Crystal, Space group, System, Method, Remark, Result
Cu2HfP2, "P-3m1, No. 164", -, vdW-DF3-opt2, -, calculated bandgap energy 0.0 eV
Y3GaAl2N6, P3m1, -, HSE06 hybrid DFT, -, "density 4.583 g/cm^3; average distance from each atom to its closest neighbor 2.006 angstrom; a 3.462 angstrom; lattice parameter c 16.56 angstrom; ⟨dNN⟩ (Y site, 4-fold coordination) 2.197 angstrom"
HfPd5Zn, "P4/mmm, No. 123", -, r2SCAN meta-GGA, -, E_form -0.6 eV per atom
BaCo2F6, "P-31m, No. 162", +0.8% uniaxial deformation along [11-20], HSE06 hybrid DFT, -, maximum atom-resolved spin moment 2.742 μB; energy relative to the unstrained structure 0.161 meV atom⁻¹; uniaxial normal stress (compression negative) 0.413 GPa
In5SnBiSb2Te, "P1, No. 1", -, r2SCAN+D3(BJ)-ATM, -, E_form -0.2 eV per atom
Pb6ZnS2Se5, "R3m, No. 160", -, HSE06 hybrid DFT, -, electron effective mass m* 0.75 m_e
La2YTl3S3TeSe2, "P1, No. 1", -, r2SCAN meta-GGA, doubtful, electron effective mass m* 0.82 m_e
Sr7CaP4, "R3m, No. 160", -, GGA-PBEsol, -, lowest zone-center optical phonon frequency (negative if imaginary) 63.25 cm^-1
TiIr2Cu, "I4/mmm, No. 139", -, PBEsol+DMFT, -, calculated bandgap energy 0.0 eV
AlAsO4, "I4_1md, No. 109", -, HSE06 hybrid DFT, -, electron effective mass m* 0.35 m_e
Hf2RuCu, "Fm-3m, No. 225", -0.8% uniaxial deformation along [110], PET-OMAD-S (machine-learned potential), -, volume 17 Å3/atom
Ni2GaSi, P4/mmm, -, WC, doubtful: it includes the strain energy of another functional's geometry, E_form -0.4 eV per atom